Calculated properties

Q: What does LDA give for RbIBr (space group Cm) (on the lattice of CsIBr)?
A: The theoretical band gap is 1.49 eV.

Q: What does r²SCAN+D3(BJ) give for monoclinic Zn4SbP3Cl4 (space group #8)?
A: The average distance from the Cl site to its 2 nearest neighbors is 2.300 Å.